{"formula": "KLaTi2O6", "sg": "Amm2", "case": "+1% biaxial strain in the (001) plane", "xc": "PBEsol+U", "mean atomic volume [Å³/atom]": 12.1}
{"formula": "VMoTe4", "sg": "P-6m2", "xc": "DFT-PBE", "remark": "doubtful: it includes the strain energy of another functional's geometry", "formation energy per atom [eV/atom]": -0.25}
{"formula": "orthorhombic tridymite (silicon(IV) oxide)", "sg": "C2221", "case": "+1.6% uniaxial strain along [100], other dimensions held", "xc": "non-SCC DFTB (tight binding)", "softest optical mode frequency at q = 0 (negative if unstable) [cm-1]": 52.39}
{"formula": "Ti2TaNbRu4", "sg": "P4/mmm", "xc": "PET-OMAD-S (machine-learned potential)", "mean atomic volume [Å³/atom]": 14.8}
{"formula": "Ta2VSi3C6", "sg": "P3m1", "xc": "DFT-PBE", "unit-cell parameter a [angstrom]": 3.200, "unit cell dimension c [angstrom]": 16.17, "ρ [g/cm3]": 6.593, "mean nearest-neighbor separation [angstrom]": 1.954}
{"formula": "TaMoSe4", "case": "ultrathin sheet", "xc": "DFT-r2SCAN", "DOS within ~0.2 eV of EF [states/eV per atom]": 0.497}
{"formula": "NbSe2F", "sg": "P4/mmm", "xc": "DFT-PBE", "DOS within ~0.2 eV of EF [states/eV per atom]": 0.392, "Fermi-surface average of vF [10⁵ m/s]": 5.621}
{"formula": "Li4AgInGe2", "sg": "R-3m", "xc": "DFT-PBEsol", "DOS within ~0.2 eV of EF [states/eV per atom]": 0.317}